Calculated properties

| Compound | System | Method | Remark | (-1/-2) charge transition level above the VBM of In0.5Ga0.5As [eV] | (-2/-3) charge transition level above the VBM of In0.5Ga0.5As [eV] |
|---|---|---|---|---|---|
| a Ga vacancy near the interface of Al2O3 on In0.5Ga0.5As(110) | 9.1 Å into the In0.5Ga0.5As from interface 2, the lower (110) face of In0.5Ga0.5As against Al2O3, at a site bonded to 4 As | TASK | one site in one model; a metastable level in HSE06; the same calculation in HSE06 missed its lab check | 0.13 | 0.41 |